single Cl atom adsorbed on free-standing puckered SnS monolayer / hybrid DFT (HSE06) (remark: such sites, shapes and spins missed their lab check) / total magnetic moment (spin only) in charge state +1: 0.0 Bohr magnetons / shortest Cl–Sn interatomic distance at charge +1: 2.32 angstrom / Cl atom height h relative to the outer atomic plane of the sheet at charge +1: 1.82 angstrom / Cl Bader charge, charge state +1: -0.55 e / total magnetic moment (spin only) in charge state 0: 1 Bohr magnetons / shortest Cl–Sn interatomic distance at charge 0: 2.45 angstrom
the gas-phase reaction SiH3(NHiPr) → SiH3(NH2) + propene / CCSD(T)//PBE0-D3(BJ) (remark: not checked against measurements) / HTS − H_reactants at 298 K, single step: 299.2 kJ mol⁻¹
the aqueous equilibrium [Ga(H2O)6]³⁺ + C6H4N3⁻ ⇌ [Ga(C6H5N3)(OH)(H2O)4]²⁺ + H2O, ligand, in any protonation state: benzotriazole / r2SCAN-D4/SMD//B3LYP-D4 with no outer waters (remark: the same calculation in ωB97M-V/SMD missed its lab check; the method's mean absolute error on like measurements is 8.8 log units) / common logarithm of the equilibrium binding constant at 25 °C: 16.3
Si2N2O in Cmc21, vacancy of N, net spin 0 μB at charge -1 and 1 μB at charge -2 / hybrid DFT (HSE06) (remark: such barriers missed their lab check, and real ones can be far lower) / classical barrier for electron capture at charge state -1 (configuration-coordinate diagram): 0.06 eV / ΔEb for e⁻ capture (Marcus), initial charge state -1: 0.06 eV